Within r²SCAN, tetragonal SiB2F10 in I-4m2, no. 119 is found to have a formation enthalpy of -3.05 eV atom⁻¹.

Sr2In3N2 in P2/m was studied in r²SCAN, where its formation enthalpy equals -0.53 eV atom⁻¹.

Within r²SCAN, monoclinic RuGa2O5 in C2/c, no. 15 is found to have a formation enthalpy of -1.68 eV atom⁻¹.

Sc2Zn3Ge3 in P63mc (no spin) was studied in r²SCAN, where its formation enthalpy equals -0.47 eV atom⁻¹.

tetragonal Ga2RhV in P4/mmm, no. 123 was studied in r²SCAN, where its formation enthalpy equals -0.44 eV atom⁻¹.

hexagonal NbTi2B6 in P6/mmm, no. 191 was studied in r²SCAN, where its formation enthalpy equals -1.00 eV atom⁻¹.

InZrTaN4 in P4122 was studied in r²SCAN, where its formation enthalpy equals -1.00 eV atom⁻¹.

tetragonal BeZnBPN4 in I-4, no. 82 was studied in r²SCAN, where its formation enthalpy equals -0.87 eV atom⁻¹.

Within r²SCAN, orthorhombic Sr4O3 in Pmmm, no. 47 is found to have a formation enthalpy of -2.51 eV atom⁻¹.

Within r²SCAN, WMoN4 in Pmma is found to have a formation enthalpy of -0.39 eV atom⁻¹.

Within r²SCAN+U, triclinic WPbO3 in P1, no. 1 is found to have a formation enthalpy of -1.77 eV atom⁻¹.

monoclinic SnAlMn4Ge in Cm, no. 8 was studied in r²SCAN, where its formation enthalpy equals -0.10 eV atom⁻¹.

orthorhombic Ru2Si in Pnma, no. 62 was studied in r²SCAN, where its formation enthalpy equals -0.40 eV atom⁻¹.

Within r²SCAN+rVV10, MnGaAlTe3Se in P2 is found to have a formation enthalpy of -0.60 eV atom⁻¹.

monoclinic ZnAg4S3 in P21, no. 4 was studied in r²SCAN+rVV10, where its formation enthalpy equals -0.30 eV atom⁻¹.

rhombohedral InHgLiSb2 in R3m, no. 160 was studied in r²SCAN+rVV10, where its formation enthalpy equals -0.25 eV atom⁻¹.

Within r²SCAN, pseudobrookite TiGa2O5 is found to have a formation enthalpy of -2.51 eV atom⁻¹.

Within r²SCAN+rVV10, Ag5PO4 in P31m is found to have a formation enthalpy of -0.94 eV atom⁻¹.

Within r²SCAN+U, monoclinic Mn2K2O3 in P21/c, no. 14 is found to have a formation enthalpy of -1.76 eV atom⁻¹.

Within r²SCAN, La2PdSiO6 in C2/m is found to have a formation enthalpy of -2.90 eV atom⁻¹.

orthorhombic MnWB in Fmmm, no. 69 was studied in r²SCAN, where its formation enthalpy equals -0.22 eV atom⁻¹.

LaHfSbO5 in P21/c was studied in r²SCAN+rVV10, where its formation enthalpy equals -3.04 eV atom⁻¹.

Within r²SCAN, α-Co in P63/mmc, no. 194 is found to have a formation enthalpy of 0.03 eV atom⁻¹. Experiment gives Co (β, fcc, Fm-3m) a formation enthalpy of 0.11 kcal/mol (298 K, relative to hexagonal α-Co).

hexagonal CoGeNS2 in P63/mmc, no. 194 was studied in r²SCAN+rVV10, where its formation enthalpy equals -0.26 eV atom⁻¹.

Within r²SCAN, tetragonal ZrNiN2 in I41/amd, no. 141 is found to have a formation enthalpy of -0.95 eV atom⁻¹.

triclinic Ba5CAs2 in P1, no. 1 was studied in r²SCAN, where its formation enthalpy equals -0.85 eV atom⁻¹.

triclinic ZrPdF8 in P-1, no. 2 was studied in r²SCAN+rVV10, where its formation enthalpy equals -2.72 eV atom⁻¹.

cubic ScSiO3 in Fd-3m, no. 227 was studied in r²SCAN, where its formation enthalpy equals -3.02 eV atom⁻¹.

Within r²SCAN+rVV10, tetragonal Sb3Te5 in I4/mmm, no. 139 is found to have a formation enthalpy of 0.01 eV atom⁻¹.

Within r²SCAN+rVV10, monoclinic CrMgCuTe3 in P21/m, no. 11 is found to have a formation enthalpy of -0.52 eV atom⁻¹.

Cu2Hg2SiSe5 in P-4 (no spin) was studied in r²SCAN+rVV10, where its formation enthalpy equals -0.31 eV atom⁻¹.

tetragonal Sn8Ir6Fe4Ta7Ti in P-421m, no. 113 was studied in r²SCAN, where its formation enthalpy equals -0.43 eV atom⁻¹.